Computed values

Formula, Symmetry, Case, Method, Surface energy [J/m²]
Be2SiSe4, I-4, (001) surface, r²SCAN+rVV10, 0.68